Calculated properties

amorphous SiO2 with 4.1 F per nm², etch step (*O)2SiF2 + HF(g) + HF(g) → (*O)SiF3 + *OH + HF(g) (HF breaking the Si-O back bond, with a second HF as the proton's relay), at the Si that starts bonded to F at 1.56, F at 1.58, O at 1.60 and O at 1.61 Å, whose 1.61 Å bond breaks, 1.45 nm² cell by HSE06-D3(BJ)//r2SCAN+rVV10 (remark: r2SCAN+rVV10 missed its lab check on barriers; one patch of a glass that a learned potential made; one site of one small amorphous model; the surface is metastable, as it has a lower form) → transition-state energy relative to the separated reactants 0.13 eV, reverse activation energy relative to the adsorbed products 0.90 eV